Calculated properties

## amorphous gallium-zinc oxide (5:1 Ga:Zn), O atom (bonded to 3 Ga at 1.87 to 2.07 Å), defect-free, quenched sample 6
HSE06 on r²SCAN geometries results
remark: such values missed their lab check; a learned potential made the glass
quadrupole coupling C_Q of ¹⁷O: 4.02 MHz

## ligand redistribution RuH2Cl2(g) + SiH4(g) → RuH3Cl(g) + SiH3Cl(g)
r²SCAN-D4 on a saddle from the learned potential OrbMol-v2 results
remark: not checked against measurements; DFT didn't confirm this saddle
transition-state electronic energy relative to the separated reactants (singlet path, step 1 of 2): 38.6 kJ/mol
transition-state electronic energy relative to the separated reactants (triplet path): 95.3 kJ/mol

## Cu (space group Fm-3m), randomly placed Mg atoms on Cu sites, 25.0 per 100 lattice sites
r²SCAN on PBEsol geometries results
remark: the lattice partly rebuilt itself on relaxing; a cell changed shape, which a film might not allow
density of states at the Fermi level: 0.30 states/(eV atom)

## rhombohedral LaAlO3 (space group R-3c), Ce on Al's site
r²SCAN with HSE06 band edges results
remark: not checked against measurements
zero phonon line (hole capture at charge 0): 4.32 eV
relaxation energy (hole capture at charge 0): 0.84 eV
mean phonon energy (hole capture at charge 0): 87 meV
lower bound on the Huang Rhys factor (hole capture at charge 0): 9.7
classical barrier to nonradiative capture (hole capture at charge 0): 3.58 eV
emission width at 300 K (hole capture at charge 0): 0.66 eV